Formula  Symmetry  System  Functional  Average DOS within approximately ±0.4 eV of the Fermi level [states/eV per atom]
AlB₂La₃Pt₉  P3̄m1  Lu dopant on a La site (Lu_La) (6-fold site), 1 out of 6  r²SCAN  0.297